ZrTiCrC (P6̄m2, #187), same cell size and shape as ZrTiMoC by DFT (PBEsol) => average distance from each atom to its closest neighbor 2.347 Å, average distance from the Cr site to its 12 nearest neighbors 2.981 Å
Sb₂Se₂Te, 2D slab, biaxial in-plane strain ε = +1.5% by DFT (PBEsol) => average distance from each atom to its closest neighbor 2.906 Å, distance between the outermost atomic planes 6.824 Å, d_min(Sb–first shell) 2.806 Å, longest center-to-vertex distance in the Sb coordination polyhedron 2.995 Å
ordered CdS₀.₅Se₀.₅ (P3m1, #156), same cell size and shape as Hg₂SSe by DFT (PBE) => average distance from each atom to its closest neighbor 2.631 Å, average distance from the Cd site to its 4 nearest neighbors 2.659 Å
Pb₂BiNbO₆ (P4/mmm, #123), same cell size and shape as Ba₂BiNbO₆ by DFT (PBEsol) => average distance from each atom to its closest neighbor 2.248 Å, average distance from the Pb site to its 12 nearest neighbors 3.024 Å
La₂LuScO₆ (Pm, #6), same cell size and shape as La₂LuYO₆ by DFT (PBEsol) => average distance from each atom to its closest neighbor 2.197 Å, average distance from the Sc site to its 7 nearest neighbors 2.324 Å
Ti₃B₂Si (P6₃/mmc, #194), same cell size and shape as Ti₃C₂Si by DFT (PBE) => average distance from each atom to its closest neighbor 2.239 Å, average distance from the B site to its 6 nearest neighbors 2.181 Å
SnSc₂Te₄ (R3̄m, #166), same cell size and shape as GeSc₂Te₄ by rVV10 => average distance from each atom to its closest neighbor 2.955 Å, average distance from the Sn site to its 6 nearest neighbors 3.150 Å
Al₄ZrC₄ (P3̄m1, #164), under +4.5% shear between [112̄0] and [0001] by r2SCAN meta-GGA => average distance from each atom to its closest neighbor 2.031 Å, d_min(C–first shell) 1.918 Å, longest center-to-vertex distance in the C coordination polyhedron 2.407 Å